Computed values

Within DFT-HSE06, the S(O)-C(O) associate in baddeleyite-type hafnium oxide (charge -1, spin 1/2, on the O site with 4 Hf at a mean 2.20 Å and the O site with 3 Hf at a mean 2.08 Å, about C1 symmetry, nucleus: Hf with 6 O at 2.10 to 2.23 Å, 1 C at 2.20 Å and 1 S at 3.02 Å, 2.2 Å from the atom with the most spin) (remark: this charge is never the stable one) is found to have a net spin on the atom (in its Voronoi cell) of 0.001 electrons.
Within DD-r2SCAN, Fe on Ga's site next to interstitial Li in β-Ga2O3 (space group C2/m) (in its lowest form at each charge) (remark: the supercell may bias an open shell's anisotropy; not checked against measurements) is found to have a lowest principal value of the elastic dipole (positive if it expands the crystal) (charge +1, Fermi level at the valence band top) of 3.9 eV, a middle principal value of the elastic dipole (positive if it expands the crystal) (charge +1, Fermi level at the valence band top) of 7.4 eV and a highest principal value of the elastic dipole (positive if it expands the crystal) (charge +1, Fermi level at the valence band top) of 14.1 eV.